## Ti5Si3(10-10) on a HfO2(010) (Pbca) substrate
r2SCAN+rVV10 results
remark: this method failed a lab check: work of separation
work of separation: 2.61 J/m²